DFT results

At the r2SCAN+rVV10 level, Na5TaWSe8 (P-4) shows a net magnetic moment of 0.00 μB per atom.
At the HSE06 level, HfZnP2 (P3m1) shows a net magnetic moment of 0.00 μB per atom.
At the r2SCAN level, NiSn3V16O48 (P1) shows a net magnetic moment of 0.00 μB per atom.
At the r2SCAN level, MgGaAlSnO6 (Pna21) shows a net magnetic moment of 0.00 μB per atom.
According to HSE06, CsBSe2 (R-3c) has a net magnetic moment of 0.00 μB per atom.
At the HSE06 level, Ba4Pd2HfO8 (Cmmm) shows a net magnetic moment of 0.00 μB per atom.
According to r2SCAN, Sc6Zr21C26 (Fm-3m) (remark: the magnetic order is undecided) has a net magnetic moment of 0.02 μB per atom.
At the r2SCAN level, Sr3Ca2Pb3 (P63/mcm) (remark: the magnetic order is undecided) shows a net magnetic moment of 0.13 μB per atom.
At the r2SCAN level, Cs2NaGdHF5 (I4mm) (remark: the magnetic order is undecided) shows a net magnetic moment of 0.70 μB per atom.
According to r2SCAN, ordered Ta1.25Nb0.75O5 (C2/m) has a net magnetic moment of 0.00 μB per atom.
According to r2SCAN+rVV10, CuIn3Se5 (P21) has a net magnetic moment of 0.00 μB per atom.
According to r2SCAN, W9Al (P4/m) has a net magnetic moment of 0.00 μB per atom.